Calculated properties

We ran r²SCAN with semicore states on an O atom (bonded to 3 In and 1 Zn at 2.03 to 2.30 Å) in amorphous InGaZnO4 (cooled at 270 K/ps) (defect-free, quenched sample 3) (remark: such values missed their lab check; a learned potential made the glass) and found that its C_Q (e²qQ/h) of ¹⁷O is -1.57 MHz.